{"formula": "YKS2", "sg": "R-3m, rhombohedral", "case": "(11-20) facet, 8.1 Å thick film", "xc": "r2SCAN+D3(BJ)", "valence band maximum below the vacuum level [eV]": 4.90}
{"formula": "AlInPSb", "sg": "R3m, rhombohedral", "case": "(11-20) facet, 6.5 Å thick film", "xc": "PBE+D3(BJ)", "valence band maximum below the vacuum level [eV]": 5.08}